Simulation summary

RPBE gives a single W adatom at a B step (with a triangular microfacet) of Os(0001) (remark: the same calculation in r2SCAN+rVV10 missed its lab check on barriers) an Ea for hopping on the upper terrace of 0.726 eV, a hop barrier for an adatom attached at the step's foot, moving along the step of 1.032 eV, an energy barrier for an adatom at the upper step edge to hop down to the lower terrace of 0.883 eV, an additional step-edge barrier for hopping down, taken as descent saddle energy minus terrace saddle energy of 0.302 eV, an energy barrier for an adatom at the upper step edge to descend by exchange with a step-edge atom of 0.982 eV and an additional step-edge barrier for exchange descent, taken as descent saddle energy minus terrace saddle energy of 0.401 eV.

RPBE predicts that an individual Pd adatom at the Ru(0001) B-step with triangular microfacets (remark: the same calculation in r2SCAN+rVV10 missed its lab check on barriers) has an Ea for hopping on the upper terrace of 0.174 eV, a hop barrier for an adatom attached at the step's foot, moving along the step of 0.438 eV, an energy barrier for an adatom at the upper step edge to hop down to the lower terrace of 0.470 eV, an additional step-edge barrier for hopping down, taken as descent saddle energy minus terrace saddle energy of 0.309 eV, an energy barrier for an adatom at the upper step edge to descend by exchange with a step-edge atom of 1.132 eV and an additional step-edge barrier for exchange descent, taken as descent saddle energy minus terrace saddle energy of 0.971 eV.

RPBE gives an isolated Mn adatom at the A-type step (square microfacet) of Mg(0001) (remark: the same calculation in r2SCAN+rVV10 missed its lab check on barriers; the adatom is metastable, as it's lower once it enters or rearranges the surface) an Ea for hopping on the upper terrace of 0.012 eV, a hop barrier for an adatom attached at the step's foot, moving along the step of 0.326 eV, an energy barrier for an adatom at the upper step edge to hop down to the lower terrace of 0.211 eV, an additional step-edge barrier for hopping down, taken as descent saddle energy minus terrace saddle energy of 0.118 eV, an energy barrier for an adatom at the upper step edge to descend by exchange with a step-edge atom of 0.009 eV and an additional step-edge barrier for exchange descent, taken as descent saddle energy minus terrace saddle energy of -0.084 eV.

RPBE gives an isolated Au adatom at the A-type step (square microfacet) of Pt(111) (remark: the same calculation in r2SCAN+rVV10 missed its lab check on barriers) an Ea for hopping on the upper terrace of 0.144 eV, a hop barrier for an adatom attached at the step's foot, moving along the step of 0.434 eV, an energy barrier for an adatom at the upper step edge to hop down to the lower terrace of 0.139 eV, an additional step-edge barrier for hopping down, taken as descent saddle energy minus terrace saddle energy of -0.238 eV, an energy barrier for an adatom at the upper step edge to descend by exchange with a step-edge atom of 0.639 eV and an additional step-edge barrier for exchange descent, taken as descent saddle energy minus terrace saddle energy of 0.262 eV.

RPBE predicts that a single Ir adatom at an A step (with a square microfacet) of Pd(111) (remark: the same calculation in r2SCAN+rVV10 missed its lab check on barriers; the adatom is metastable, as it's lower once it enters or rearranges the surface; functionals disagree on its spin; the slab's magnetism may be an artefact) has an Ea for hopping on the upper terrace of 0.053 eV, a hop barrier for an adatom attached at the step's foot, moving along the step of 0.683 eV, an energy barrier for an adatom at the upper step edge to hop down to the lower terrace of 0.676 eV, an additional step-edge barrier for hopping down, taken as descent saddle energy minus terrace saddle energy of 0.550 eV and an additional step-edge barrier for exchange descent, taken as descent saddle energy minus terrace saddle energy of -0.127 eV.

PBEsol predicts that an individual Zn adatom at the Ag(111) B-step with triangular microfacets (remark: the same calculation in r2SCAN+rVV10 missed its lab check on barriers) has an Ea for hopping on the upper terrace of 0.070 eV, a hop barrier for an adatom attached at the step's foot, moving along the step of 0.259 eV, an energy barrier for an adatom at the upper step edge to hop down to the lower terrace of 0.193 eV, an additional step-edge barrier for hopping down, taken as descent saddle energy minus terrace saddle energy of 0.126 eV, an energy barrier for an adatom at the upper step edge to descend by exchange with a step-edge atom of 0.136 eV and an additional step-edge barrier for exchange descent, taken as descent saddle energy minus terrace saddle energy of 0.068 eV.

r²SCAN+rVV10 gives an individual Ru adatom at the Hf(0001) B-step with triangular microfacets (remark: this method missed its lab check on barriers; the adatom is metastable, as it's lower once it enters or rearranges the surface; the slab's magnetism may be an artefact) an Ea for hopping on the upper terrace of 0.193 eV, a hop barrier for an adatom attached at the step's foot, moving along the step of 0.152 eV and an additional step-edge barrier for exchange descent, taken as descent saddle energy minus terrace saddle energy of -0.092 eV.

r²SCAN+rVV10 predicts that a single Sn adatom at an A step (with a square microfacet) of Co(0001) (remark: this method missed its lab check on barriers) has an Ea for hopping on the upper terrace of 0.043 eV, a hop barrier for an adatom attached at the step's foot, moving along the step of 0.199 eV, an energy barrier for an adatom at the upper step edge to hop down to the lower terrace of 0.617 eV, an additional step-edge barrier for hopping down, taken as descent saddle energy minus terrace saddle energy of 0.558 eV, an energy barrier for an adatom at the upper step edge to descend by exchange with a step-edge atom of 0.391 eV and an additional step-edge barrier for exchange descent, taken as descent saddle energy minus terrace saddle energy of 0.333 eV.

r²SCAN+rVV10 gives a lone W adatom at a step of Nb(110) whose edge runs along a close-packed row (remark: this method missed its lab check on barriers; the adatom is metastable, as it's lower once it enters or rearranges the surface; the program warned about an electronic state; the slab's magnetism may be an artefact) an Ea for hopping on the upper terrace of 0.490 eV, an energy barrier for an adatom at the upper step edge to hop down to the lower terrace of 2.007 eV, an additional step-edge barrier for hopping down, taken as descent saddle energy minus terrace saddle energy of 1.307 eV, an energy barrier for an adatom at the upper step edge to descend by exchange with a step-edge atom of 0.069 eV and an additional step-edge barrier for exchange descent, taken as descent saddle energy minus terrace saddle energy of -0.631 eV.

PBEsol gives a single Sb adatom at an A step (with a square microfacet) of Ir(111) (remark: the same calculation in r2SCAN+rVV10 missed its lab check on barriers) an Ea for hopping on the upper terrace of 0.321 eV, a hop barrier for an adatom attached at the step's foot, moving along the step of 0.728 eV, an energy barrier for an adatom at the upper step edge to hop down to the lower terrace of 0.241 eV and an additional step-edge barrier for hopping down, taken as descent saddle energy minus terrace saddle energy of -0.136 eV.